DFT results

monoclinic Na3AgU2S6 [C2/m, monoclinic] by r2SCAN -> band centre from the Fermi level (filled shells, S 3p) -3.31 eV